When MgCrO4 (P63mc) is calculated with r2SCAN, the net magnetization is 0.00 Bohr magnetons per atom.
We ran r2SCAN on Li$_{2}$Al$_{2}$W$_{3}$TeO$_{16}$ (#3) and found that its net magnetization is 0.00 Bohr magnetons per atom.
When NaLa$_{5}$S$_{8}$ (#82) is calculated with r²SCAN+rVV10, the net magnetization is 0.00 Bohr magnetons per atom.
We ran r2SCAN on Si3B2N6 (I-43m) and found that its net magnetization is 0.00 Bohr magnetons per atom.
We ran r2SCAN on Ni$_{6}$Cu$_{12}$O (#11) (remark: the magnetic order is undecided) and found that its net magnetization is 0.21 Bohr magnetons per atom.
When ZrPt$_{6}$Sn (#225) is calculated with r2SCAN, the net magnetization is 0.00 Bohr magnetons per atom.
When Cu$_{2}$HgSiSe$_{3}$S (#8) is calculated with r²SCAN+rVV10, the net magnetization is 0.00 Bohr magnetons per atom.
We ran r2SCAN on PrNiBi$_{2}$ (#129) (remark: 4f moments left out) and found that its net magnetization is 0.00 Bohr magnetons per atom.
We ran r2SCAN on Zr$_{2}$TaN$_{4}$ (#12) and found that its net magnetization is 0.00 Bohr magnetons per atom.
When MgNiAl$_{6}$V$_{6}$O$_{24}$(AsO$_{4}$)$_{2}$ (#146) is calculated with r²SCAN+rVV10, the net magnetization is 0.00 Bohr magnetons per atom.
When LiCa$_{2}$AsSe (#194) is calculated with r²SCAN+rVV10, the net magnetization is 0.00 Bohr magnetons per atom.
When Y$_{2}$Si$_{2}$O$_{7}$ (#227) is calculated with r2SCAN, the net magnetization is 0.00 Bohr magnetons per atom.